When LiTl (100) [Pm-3m] grown on Nb3Ge (100) [Pm-3n] is calculated with r2SCAN+rVV10, the work of separation is 2.19 J/m², the shortest distance across is 2.80 Å and the contact potential is 0.18 eV.
When GaAs (111)A [F-43m] on top of GaP (111)B [F-43m], lattice match 3 is calculated with r2SCAN+rVV10 with HSE06 band edges (remark: not checked against measurements), the valence offset (film less substrate) is 0.52 eV and the conduction offset (film less substrate) is -0.39 eV.
When BP (110) [F-43m] on top of DyNiSb (110) [F-43m] is calculated with r2SCAN+rVV10 with HSE06 band edges (remark: 4f levels left out), the valence offset (film less substrate) is -0.28 eV and the conduction offset (film less substrate) is 1.24 eV.
When the Ti (0001)–LiTaO3 (10−10) interface is calculated with r2SCAN+rVV10 (remark: this method failed its lab check), the work of separation is 2.68 J/m², the work of adhesion (at most twice the metal's surface energy) is 2.68 J/m² and the contact angle is 83 degrees.
When the a-Hf0.7Al0.3O1.35N0.34/GaN interface is calculated with dielectric-dependent PBE0 (remark: a learned potential made the glass), the computed insulator gap is 4.897 eV.
When crystalline Tc/a-ZrO2, with 2 O/nm² at the interface is calculated with r2SCAN meta-GGA (remark: a learned potential made the glass; this method failed its lab check), the effective work function is 4.386 eV.
We ran r2SCAN+rVV10 on ZrIr3 (111) [Pm-3m] grown on SiC2N4 (111) [Pn-3m] and found that its shortest distance across is 2.16 Å.
When largely disordered LuRe/a-HfO2, with 4.5 O/nm² at the interface is calculated with r2SCAN with HSE06 band edges (remark: a learned potential made the glass; doubtful), the hole barrier is 4.53 eV.
We ran r2SCAN+rVV10 on ZrRu (100) [Pm-3m] grown on Cs2SnCl6 (100) [Fm-3m] and found that its shortest distance across is 2.63 Å and its interface dipole is 0.61 eV.
We ran r2SCAN+rVV10 on Ti5Si4 (001) [P4_12_12] grown on BaS3 (001) [P-42_1m] (remark: this method failed a lab check: work of separation) and found that its work of separation is 3.40 J/m².
When TcSi on amorphous Al2O3 is calculated with r2SCAN with HSE06 band edges (remark: a learned potential made the glass; doubtful), the hole barrier is 4.059 eV.
We ran r2SCAN+rVV10 on R3m MoS2(0001) on I41/a SrZnF4(101) and found that its work of separation is 0.31 J/m², its shortest distance across is 2.64 Å and its interface dipole is -0.86 eV.
When InGaN2 (100) [Pmc2_1] [wurtzite (11-20)] grown on FeAs2 (010) [Pnnm] is calculated with r2SCAN+rVV10, the work of separation is 1.59 J/m², the shortest distance across is 1.86 Å and the interface dipole is 0.32 eV.
When Ca4P2O (001) [I4/mmm] on top of Sr2Si (100) [Pnma] is calculated with r2SCAN+rVV10 with HSE06 band edges, the valence offset (film less substrate) is -1.03 eV and the conduction offset (film less substrate) is 0.21 eV.
We ran r2SCAN+rVV10 with HSE06 band edges on MoS2 monolayer/As (01-12) (remark: this method failed a lab check: a barrier's change between two contacts, against spectra) and found that its electron barrier is 0.38 eV and its hole barrier is 1.697 eV.
We ran r2SCAN+rVV10 with HSE06 band edges on Pbam Ca2SnO4(010) on R-3m NaLuS2(0001) and found that its valence offset (film less substrate) is -1.03 eV and its conduction offset (film less substrate) is 0.20 eV.